{"formula": "the reaction Ru(cymene)(chd)* → Ru(cyclo[C(C(CH3)2)CHCHC(CH3)CHCH])(chd)* + H* on Ru(0001) precovered with 0.6 cymene per nm²", "case": "1.59 nm² cell, chd: 1,3-cyclohexadiene, cymene: p-cymene", "xc": "optB88-vdW//rev-vdW-DF2", "remark": "the same calculation in rev-vdW-DF2 missed its lab check on clean surfaces' barriers", "activation energy from the adsorbed reactant [eV]": 0.34, "ETS(covered) − ETS(clean), both relative to the gas phase [eV]": 0.25}